DFT results

| formula | symmetry | system | method | remark | result |
|---|---|---|---|---|---|
| GeO | Pca2₁ | F incorporated on the O sublattice (F(O)) | DD-RSH-CAM | further charges may be stable | (+/0) defect level above the top of the valence band 2.04 eV; (+/0) defect level below the bottom of the conduction band 1.20 eV; (0/-) defect level above the top of the valence band 2.10 eV; (0/-) defect level below the bottom of the conduction band 1.14 eV |
| rhombohedral K₂Sn₂O₃(011̄2) surface | - | K₂O-terminated, with Sn₂O₂ beneath, from the bulk band edges | HSE06 hybrid DFT | - | ionisation energy 2.22 eV |
| Al₃O₃N | R3̄m | Al vacancy (V(Al)), 3a (0, 0, 0) | r²SCAN with HSE06 band edges | further charges may be stable | zero-phonon energy for electron capture at a centre of charge -2 3.49 eV; reorganization energy for electron capture by the q = -2 defect 1.31 eV; mean phonon energy ħω for electron capture at q = -2 79 meV; lower-bound estimate of the Huang–Rhys parameter S for electron trapping in charge state -2 16.7; classical barrier for electron capture by multiphonon emission at a center of charge -2 0.90 eV; free-to-bound emission peak (radiative electron capture, initial q = -2) 2.18 eV |
| AgAlTeSe | I2₁2₁2₁ | self-trapped hole polaron | r²SCAN+rVV10 | no self-trapped carrier was found | self-trapping energy EST 0.00 eV |
| cubic SrZrO3 | Pm-3m | (210) surface, ending in SrO over ZrO2, from the bulk band edges | r2SCAN meta-GGA | - | ionisation energy 4.30 eV |
| CrVO4-type InVO₄(010) surface | - | terminated by a half-occupied layer of In, with 2 O beneath | r2SCAN meta-GGA | - | calculated surface gap 3.10 eV |
| ferroelectric orthorhombic ZrO₂ | - | Al incorporated on the Zr sublattice (Al(Zr)), under the most favorable growth conditions for the defect | r²SCAN with HSE06 band edges | further charges may be stable | ΔEf(q = +1) with the Fermi energy at the VBM 1.40 eV; ΔEf(q = 0) with the Fermi energy at the VBM 2.70 eV; ΔEf(q = -1) with the Fermi energy at the VBM 3.84 eV |
| Au3F8 | P21/c | (10-1) surface, ending in F over AuF2, F and Au | r²SCAN+rVV10 | - | calculated surface gap 1.05 eV |